| compound | system | functional | remark | segregation energy from its most stable site in bulk Cu (negative if bound) (most stable site) [eV] |
|---|---|---|---|---|
| Ag at the Σ3(112)[1-10] symmetric tilt GB in fcc Cu | solute concentration per unit boundary area: 1.6 nm⁻² | r2SCAN | this method missed its lab check | -0.27 |